Computed values

PET-MAD-S 1.6 (machine-learned potential) gives Mo3W2Nb [#12] ((010)-plane biaxial strain: +1.6%) a mean atomic volume of 16.5 Å^3/atom.